DFT results

trigonal MgEu2H6 (space group P-3m1), valence: 2
functional: DFT (PBEsol)
constrained-occupation U_4f: 5.80 eV

rock salt EuS (space group Fm-3m), valence: 2
functional: DFT (PBEsol)
constrained-occupation U_4f: 6.60 eV